| Compound | Case | Functional | Remark | Result |
|---|---|---|---|---|
| amorphous SiO2 with 4.1 OH/nm² | reaction O-[C3H9Si]* + MoCl5 → O-MoCl4* + [C3H9Si]Cl at a full inhibitor layer of (dimethylamino)trimethylsilane (bound by SiMe3(NMe2) + H* → SiC3H9* + C2H7N; 2.8 per nm²), 1.45 nm² cell | HSE06-D3(BJ)//r²SCAN+rVV10 | not checked against measurements; one patch of a glass that a learned potential made; the slab has a lower form | ΔE‡ relative to the separated reactants 1.01 eV; activation energy Ea referenced to the adsorbed state 1.74 eV; E(adsorbed products) − E(separated reactants) -0.31 eV; reaction energy to the fully separated products, referenced to the separated reactants 0.00 eV |
| amorphous Ta2O5 with 4.7 OH/nm² | reaction O-H* + Ru(tmm)(CO)3 → O-Ru(CO)3(tmm·H)* (Ru(tmm)(CO)3 = tricarbonyl(trimethylenemethane)ruthenium) at a full inhibitor layer of (dimethylamino)trimethylsilane (bound by SiMe3(NMe2) + H* → SiC3H9* + C2H7N; 3.9 per nm²), less one molecule per cell,, 1.27 nm² cell | r²SCAN+rVV10 | not checked against measurements; one patch of a glass that a learned potential made; the slab has a lower form | ΔE‡ relative to the separated reactants 1.36 eV; activation energy Ea referenced to the adsorbed state 1.85 eV; ΔETS, inhibited minus uninhibited surface, each at its best site 1.11 eV; E(adsorbed products) − E(separated reactants) 0.47 eV |
| amorphous HfO2 with 6.7 OH/nm² | reaction O-H* + Ta(NMe2)5 → O-Ta(NMe2)4* + HNMe2 (first ligand exchange), 1.19 nm² cell | HSE06-D3(BJ)//r²SCAN+rVV10 | r2SCAN+rVV10 missed its lab check on barriers; a barrierless path may exist; one patch of a glass that a learned potential made | ΔETS with reactants at infinite separation as reference -1.31 eV; Eb,rev referenced to the adsorbed products 0.64 eV; overall reaction barrier, maximum energy rise from any state to a subsequent state, including product desorption 0.15 eV |
| bare W(110) surface | reaction [C2H3O2]* + Mo(NMe2)4 → NMe2* + [C2H3O2]Mo(NMe2)3* (Mo(NMe2)4 = tetrakis(dimethylamido)molybdenum) at a full inhibitor layer of acetic acid (bound by AcOH → C2H3O2* + ½ H2; 7.4 per nm²), less one molecule per cell,, 1.48 nm² cell | rev-vdW-DF2//r²SCAN+rVV10 | not checked against measurements; a structure isn't fully relaxed; from a constrained structure, not a true saddle | ΔE‡ relative to the separated reactants 6.30 eV; activation energy Ea referenced to the adsorbed state 6.68 eV |
| amorphous Al2O3 with 7.2 OH/nm² | reaction [C2F3O2]* + Mo(CO)6 → [C2F3O2]Mo(CO)5* + CO at a full inhibitor layer of CF3COOH (bound by CF3COOH + OH* → C2O2F3* + H2O; 3.6 per nm²), 1.11 nm² cell | HSE06-D3(BJ)//r²SCAN+rVV10 | not checked against measurements; an unconfirmed saddle; one patch of a glass that a learned potential made; the slab has a lower form | ΔE‡ relative to the separated reactants 1.12 eV; activation energy Ea referenced to the adsorbed state 1.66 eV |
| bare Cu(111) | reaction [C5H9O2]* + Ru(tmm)(CO)3 → [C5H9O2]Ru(tmm)(CO)2* + CO (Ru(tmm)(CO)3 = tricarbonyl(trimethylenemethane)ruthenium) at a full inhibitor layer of pivalic acid (bound by tBuCOOH → C5H9O2* + ½ H2; 3.4 per nm²), 1.48 nm² cell | r²SCAN+rVV10 | not checked against measurements; a higher saddle may lie on the way; an unconfirmed saddle | ΔE‡ relative to the separated reactants 2.32 eV; activation energy Ea referenced to the adsorbed state 2.78 eV |
| amorphous SiBCN with 8% H (modelled as Si28B24N54C8H10) | reaction B-N + H2 → B-H + H-N of one molecule with one B-N bond, at one 1.46 Å bond picked as typical, with the attacked B bonded to 2 N and 1 C, and the leaving N to 2 B and 1 Si at angles of 113° and 137° to the bond | r²SCAN on r²SCAN+rVV10 geometries | barely checked against measurements; the glass is a bond-switching model; other bonds change too; this glass's gap and easiest reactions may be those of defects; probably about 0.2 eV too low, to judge by coupled cluster on molecules | relative TS energy ΔETS (w.r.t. the gas-phase reactant and guest-free glass) 1.91 eV; activation energy relative to the molecule's lowest-energy state next to the bond 1.97 eV |
| a-Si3N4 with 4.3 NH2/nm² and 4.3 NH/nm² | reaction [C5H7O2]* + Ru(C6H6)(chd) → [C5H7O2]Ru(C6H6)* + chd (Ru(C6H6)(chd) = (benzene)(1,3-cyclohexadiene)ruthenium) at a full inhibitor layer of acetylacetone (enol) (bound by Hacac + NH2* → C5H7O2* + NH3; 3.4 per nm²), 1.16 nm² cell | optB88-vdW//r²SCAN+rVV10 | not checked against measurements; from a constrained structure, not a true saddle; its edge-sharing tetrahedra may be unusually reactive; one patch of a glass that a learned potential made; the products lie above the transition state; the slab has a lower form | ΔE‡ relative to the separated reactants 1.82 eV |
| amorphous SiOCN (hydrogen content 11 at.%, cell composition Si40O40N18C10H14) | reaction Si-O + H2 → Si-H + H-O of one molecule with one Si-O bond, at one 1.62 Å bond picked as typical, with the attacked Si bonded to 3 O and 1 N, and the leaving O to 2 Si at an angle of 120° to the bond | r²SCAN on r²SCAN+rVV10 geometries | barely checked against measurements; the glass is a bond-switching model; probably about 0.2 eV too low, to judge by coupled cluster on molecules; the attacked bond doesn't fully break | relative TS energy ΔETS (w.r.t. the gas-phase reactant and guest-free glass) 2.89 eV; activation energy relative to the molecule's lowest-energy state next to the bond 2.90 eV |
| H-terminated Si(100)-(2×1) with one H per dimer atom | reaction Si-H* + Ir(acac)3 → Si-Ir(acac)2* + Hacac (ligand exchange on a hydrogen-ended surface), 1.18 nm² cell | r²SCAN+rVV10 | not checked against measurements; a structure isn't fully relaxed; crowded by its periodic images | ΔETS with reactants at infinite separation as reference 1.23 eV |
| bare Ru(0001) surface | reaction Ru(EtCp)2 → C14H17Ru* + H* (by C-H scission; Ru(EtCp)2 = bis(ethylcyclopentadienyl)ruthenium) at a full inhibitor layer of benzaldehyde (bound by benzaldehyde → C7H5O* + ½ H2; 2.5 per nm²), 1.57 nm² cell | rev-vdW-DF2//r²SCAN+rVV10 | not checked against measurements; the inhibitors move aside, over an unknown barrier | ΔE‡ relative to the separated reactants 1.30 eV; activation energy Ea referenced to the adsorbed state 2.20 eV; ΔETS, inhibited minus uninhibited surface, each at its best site 3.14 eV; E(adsorbed products) − E(separated reactants) 1.05 eV |
| bare Mo(110) surface | reaction Ru(dmpd)2 → C14H21Ru* + H* (by C-H scission; Ru(dmpd)2 = bis(2,4-dimethylpentadienyl)ruthenium), 1.12 nm² cell | r²SCAN+rVV10 | this method missed its lab check on barriers | ΔE‡ relative to the separated reactants -4.48 eV |
| amorphous SiOC (9 at.% C, no H, modeled as Si42C10O64) | reaction Si-O + HCl → Si-Cl + H-O of one molecule with one Si-O bond, at one 1.67 Å bond picked as typical, with the attacked Si bonded to 3 O and 1 C, and the leaving O to 2 Si at an angle of 131° to the bond | PBE0-D3(BJ) on r²SCAN+rVV10 geometries | barely checked against measurements; the glass is a bond-switching model; probably about 0.2 eV too low, to judge by coupled cluster on molecules | relative TS energy ΔETS (w.r.t. the gas-phase reactant and guest-free glass) 1.51 eV; activation energy relative to the molecule's lowest-energy state next to the bond 2.05 eV |
| amorphous TiO2 with 4.1 OH/nm² | reaction O-[C6H11]* + MoCl5 → O-MoCl4* + [C6H11]Cl at a full inhibitor layer of 3-hexyne (bound by hexyne + H* → C6H11*; 2.7 per nm²), less one molecule per cell,, 1.46 nm² cell | rev-vdW-DF2//r²SCAN+rVV10 | not checked against measurements; an unconfirmed saddle; one patch of a glass that a learned potential made | ΔE‡ relative to the separated reactants 0.18 eV; activation energy Ea referenced to the adsorbed state 1.34 eV |
| OSG network (SiCOH) of composition Si32C16O48H32 whose bridging units are 25% CH2 | reaction Si-C + H2 → Si-H + H-C of one molecule with one Si-C bond, at one 1.86 Å bond picked for a low transition state, with the attacked Si bonded to 1 O and 3 C, and the leaving C to 2 H and 2 Si at angles of 99°, 107° and 132° to the bond | r²SCAN on r²SCAN+rVV10 geometries | barely checked against measurements; the glass is a bond-switching model; other bonds change too; probably about 0.2 eV too low, to judge by coupled cluster on molecules | relative TS energy ΔETS (w.r.t. the gas-phase reactant and guest-free glass) 2.75 eV; activation energy relative to the molecule's lowest-energy state next to the bond 2.66 eV |
| glassy ZrO2 | reaction Zr-O + NH3 → Zr-NH2 + H-O of one molecule with one Zr-O bond, at one 2.02 Å bond picked for a low transition state, with the attacked Zr bonded to 6 O, and the leaving O to 3 Zr at angles of 130° and 132° to the bond | PBE0-D3(BJ) on r²SCAN+rVV10 geometries | barely checked against measurements; a learned potential made the glass; other bonds change too; probably about 0.2 eV too low, to judge by coupled cluster on molecules; the search is unsure in glasses with a metal; the attacked bond doesn't fully break | relative TS energy ΔETS (w.r.t. the gas-phase reactant and guest-free glass) 0.60 eV |
| clean TiN(100) | reaction Ru(chd)(CO)3 → C9H7O3Ru* + H* (by C-H scission, on the surface's metal atoms; Ru(chd)(CO)3 = tricarbonyl(1,3-cyclohexadiene)ruthenium) at a full inhibitor layer of butanal (bound by butanal → C4H7O* + ½ H2; 5.6 per nm²), less one molecule per cell,, 1.78 nm² cell | r²SCAN+rVV10 | not checked against measurements; its electronic state is in doubt | ΔE‡ relative to the separated reactants 1.61 eV; activation energy Ea referenced to the adsorbed state 2.24 eV; ΔETS, inhibited minus uninhibited surface, each at its best site 1.96 eV |
| Cu native-oxide surrogate, Cu2O(100) with 5.6 bridging OH per square nanometer | reaction O-H* + MoCl5 → O-MoCl4* + HCl at a full inhibitor layer of acetic acid (bound by AcOH + OH* → C2H3O2* + H2O; 5.6 per nm²), less one molecule per cell,, 1.43 nm² cell | r²SCAN+rVV10 | not checked against measurements; an unconfirmed saddle | ΔE‡ relative to the separated reactants -0.69 eV; activation energy Ea referenced to the adsorbed state 1.19 eV; ΔETS, inhibited minus uninhibited surface, each at its best site 1.55 eV |
| bare Pt(111) surface | reaction [C5H7O2]* + Ru(tmm)(CO)3 → [C5H7O2]Ru(tmm)(CO)2* + CO (Ru(tmm)(CO)3 = tricarbonyl(trimethylenemethane)ruthenium) at a full inhibitor layer of acetylacetone (enol) (bound by Hacac → C5H7O2* + ½ H2; 2.4 per nm²), 1.67 nm² cell | optB88-vdW//r²SCAN+rVV10 | not checked against measurements; an unconfirmed saddle | ΔE‡ relative to the separated reactants 0.98 eV; activation energy Ea referenced to the adsorbed state 1.78 eV |
| non-crystalline SiCN hydrogenated to 39 at.% H (cell formula Si36N22C28H54) | reaction Si-CH3 + HCl → Si-Cl + CH4 of one molecule with one Si-CH3 bond, at one 1.86 Å bond picked as typical, with the attacked Si bonded to 2 N and 2 C, and the leaving C to 3 H and 1 Si at angles of 110°, 110° and 113° to the bond | PBE0-D3(BJ) on r²SCAN+rVV10 geometries | barely checked against measurements; the glass is a bond-switching model; probably about 0.2 eV too low, to judge by coupled cluster on molecules; the highest of 2 saddles; a higher saddle may lie on the way | relative TS energy ΔETS (w.r.t. the gas-phase reactant and guest-free glass) 1.25 eV; activation energy relative to the molecule's lowest-energy state next to the bond 1.49 eV |
| bare C54-phase TiSi2(001) | reaction MoO2Cl2 → MoOCl2* + O* at a full inhibitor layer of aniline (bound by aniline → C6H6N* + H*; 4.5 per nm²), 1.57 nm² cell | rev-vdW-DF2//r²SCAN+rVV10 | not checked against measurements; the slab has a lower form; the top may be a constrained point on the way into the layer | ΔE‡ relative to the separated reactants 1.02 eV; ΔETS, inhibited minus uninhibited surface, each at its best site 5.90 eV |
| Si22C22O33H66 supercell representing low-k OSG (SiCOH) with one terminal methyl per Si | reaction Si-CH3 + H2O → Si-OH + CH4 of one molecule with one Si-CH3 bond, at one 1.84 Å bond picked as typical, with the attacked Si bonded to 3 O and 1 C, and the leaving C to 3 H and 1 Si at angles of 109°, 111° and 113° to the bond | rev-vdW-DF2 on r²SCAN+rVV10 geometries | barely checked against measurements; the glass is a bond-switching model; probably about 0.2 eV too low, to judge by coupled cluster on molecules | relative TS energy ΔETS (w.r.t. the gas-phase reactant and guest-free glass) 1.87 eV; activation energy relative to the molecule's lowest-energy state next to the bond 1.85 eV |